Calculated properties

Within DD-RSH-CAM, a selenium substitutional on oxygen in trigonal lithium niobate is found to have a r_min(Se–O), charge state q = +4 of 1.75 angstrom, a Δr(Se) from the lattice site, q = +4 of 1.64 angstrom, a r_min(Se–O), charge state q = +2 of 1.80 angstrom, a Δr(Se) from the lattice site, q = +2 of 0.76 angstrom, a r_min(Se–Li), charge state q = 0 of 2.28 angstrom and a Δr(Se) from the lattice site, q = 0 of 0.44 angstrom.